DFT results

LiSr₈Ti₄Os₃O₂₄ in Pm3̄m, cubic by r2SCAN+U (remark: the magnetic order is undecided) => largest atomic moment 1.18 μB, magnetisation 0.07 T, size of the spin polarisation at Fermi level 29 %, lead of parallel spins over the best other order -66 meV per magnetic atom
Cu₅Si₂S in P1̄, triclinic by r2SCAN => magnetic moment 0.00 μB per atom
rhombohedral Sb in R-3m, (01-12) surface by r2SCAN+D4 => work function 4.22 eV; vs measured: Sb (rhombohedral, R-3m): work function 4.55 eV
PdGa₂Se₄ in I4̄2d, tetragonal by r2SCAN+rVV10 => density 5.08 g/cm³, energy above competing phases 150 meV/atom, cohesive energy 3.50 eV/atom, states at Fermi level 0.04 per eV per atom
Ti₅NiN in P4/nmm, tetragonal by r2SCAN => formation energy -0.69 eV per atom
CuSc₂Te₂F₄ in Amm2, orthorhombic by r2SCAN+rVV10 => formation energy -2.68 eV per atom
TiMoSi₂ in Pmc2₁, orthorhombic by r2SCAN => volume 14.3 Å³ per atom
GeRuSiO6 in P21/c by r2SCAN => volume 12.1 Å³ per atom
MgTi₃N in Pm3̄m, cubic by r2SCAN => magnetic moment 0.00 μB per atom
Ru2IrO7 in Pnna by r2SCAN+rVV10 => volume 10.5 Å³ per atom
MgBeS₂ in P3m1, trigonal by r2SCAN+rVV10 => density 2.54 g/cm³, energy above competing phases 52 meV/atom, cohesive energy 4.38 eV/atom, states at Fermi level 0.04 per eV per atom
NiPd6InTe in C2/m by r2SCAN (remark: the magnetic order is undecided) => largest atomic moment 1.15 μB, magnetisation 0.00 T, size of the spin polarisation at Fermi level 0.00 %, lead of parallel spins over the best other order -1 meV per magnetic atom
CaNb₄O₆(001) surface in P4/mmm, tetragonal by r2SCAN => work function 2.64 eV
NbCuAu₃As₃ in Cm, monoclinic by PET-MAD, harmonic, on a structure that the potential relaxed and DFT didn't => lowest optical phonon at Γ (negative if imaginary) by a learned potential 6 cm⁻¹, highest phonon at Γ without the LO shift by a learned potential 285 cm⁻¹, lowest phonon among the waves that double the cell (negative if imaginary) by a learned potential 3 cm⁻¹, most imaginary phonon (negative, or 0 if there is none) by a learned potential 0 cm⁻¹, top of the phonon spectrum by a learned potential 289 cm⁻¹, mean phonon frequency by a learned potential 132 cm⁻¹
Zn₂Ge₄(NH₃)₄(CH₃)₄SeS₇ in P1, triclinic by HSE06 => volume 19.0 Å³ per atom
Zn₃InSi in Amm2, orthorhombic, non-spin-polarized by r2SCAN => volume 18.1 Å³ per atom
Mg₆Sb₃As in P3m1, trigonal by HSE06+D3 => volume 23.3 Å³ per atom
CsSrFe₃O₆ in P2₁, monoclinic by HSE06 => computed least direct gap 4.23 eV, density 3.97 g/cm³
Ti5W3In2 in Cmmm by r2SCAN => density 9.91 g/cm³, energy above competing phases 39 meV/atom, cohesive energy 5.36 eV/atom, states at Fermi level 0.67 per eV per atom
BiScSe₃ in R3m, rhombohedral by r2SCAN+rVV10 => volume 26.4 Å³ per atom
Ti in Ibam, no spin by r2SCAN => density 4.60 g/cm³, cohesive energy 4.68 eV/atom, states at Fermi level 0.996 per eV per atom; vs measured: Ti (P63/mmc): cohesive energy 112.6 kcal/mol; Ti (α, hcp, P63/mmc): density 4.51 g/cm³ (293 K)
GdFeO3-type LaTiO₃ by HSE06 => largest atomic moment 0.64 μB, magnetisation 0.00 T, lead of parallel spins over the best other order -10 meV per magnetic atom; vs measured: ordered moment 0.46 μB (orthorhombic, for Ti); LaTiO3 (phase not stated): saturation moment per atom 0.0014 μB (4.2 K, weak ferromagnet)
La₂Ge₂VN₅ in P4̄, tetragonal by r2SCAN => density 5.38 g/cm³, energy above competing phases 132 meV/atom, cohesive energy 5.38 eV/atom
Mn3Ni8Al5 in Pm-3m by r2SCAN => largest atomic moment 3.63 μB, magnetisation 0.86 T, size of the spin polarisation at Fermi level 45 %, lead of parallel spins over the best other order 59 meV per magnetic atom